Calculated properties

Ti2Si2O7 [C2/m], +0.75% uniaxial strain along [010] | DFT (LDA) | magnetic moment 0.1 Bohr magnetons per atom
Co₆NiSn₂Si₂ [P3m1], on the lattice of Co6NiGe2Si2 | mBEEF | magnetic moment 0.5 Bohr magnetons per atom
C₁₂H₁₁Cl₃CoN₆ [P1̄], at 0.5 GPa | r²SCAN+SOC | magnetic moment 0.1 Bohr magnetons per atom
CaTiH₅ [Imma] | DFT (r2SCAN) | magnetic moment 0.1 Bohr magnetons per atom
NiCo3 [P4/mmm] | vdW-DF2 | magnetic moment 1.4 Bohr magnetons per atom
Nb₂MnFeIr₂Al₂ [P4̄m2], -0.75% biaxial strain in the (001) plane | hybrid DFT (HSE06) | magnetic moment 0.1 Bohr magnetons per atom
HfTiAu₂ [C2/m], +2.4% uniaxial strain along [100] | HISS | magnetic moment 0.4 Bohr magnetons per atom
Fe₅Pt₄Ni [P4/mmm], +1.5% uniaxial strain along [001] | DFT (r2SCAN) | magnetic moment 1.8 Bohr magnetons per atom
Heusler NbCo₂Al [Fm3̄m], -0.5% uniaxial strain along [001] | DFT (PBEsol) | magnetic moment 0.5 Bohr magnetons per atom; vs experiment: unstrained NbCo2Al (Fm-3m): saturation moment per atom = 0.338 μB (at 4.2 or 5 K)
VAu7 [I4/mmm], on the lattice of VPd7 | OFR2 | magnetic moment 0.3 Bohr magnetons per atom
ZrRuCo4 [F-43m], -2% biaxial strain in the (001) plane | BEEF-vdW | magnetic moment 1.1 Bohr magnetons per atom
MnCrB4 [P6/mmm] | HSEsol | magnetic moment 0.9 Bohr magnetons per atom
Ag₃CuRu₂ [Amm2] | DFT (LDA) | magnetic moment 0.0 Bohr magnetons per atom
Sr₃Ni₂O₅ [Immm] | hybrid DFT (HSE06) | magnetic moment 0.0 Bohr magnetons per atom
Na₂OsRuF₁₂ [C2] | mBEEF | magnetic moment 0.4 Bohr magnetons per atom
Mn₂InGe [P4/mmm] | DFT (r2SCAN) (remark: doubtful: it relaxed to a cell whose proportions differ from the given one's by over 8%) | magnetic moment 1.9 Bohr magnetons per atom